HSE06 ΔSCF on r²SCAN+rVV10 geometries gives a Sb atom (in C2H6O2Sb; bonded to 2 O, and to O of the surface) of the adsorbed product of the step O-Sb(OEt)2* + H2O → O-Sb(OH)(OEt)* + EtOH (earlier: Sb(OEt)3 binds at O-H and loses OEt as EtOH) on (101) surface of α-cristobalite SiO₂ with a single-silanol density of 4.9 nm⁻² (surface coverage 0.61 nm⁻²) (remark: not checked against measurements; the product may have lower forms; less sure, as electrons probably drifted into a level that the hole pulls down) a core-level Sb 3d5/2 binding-energy shift (relative to Sb bonded to 3 O in gaseous Sb(OEt)3) of 0.92 eV.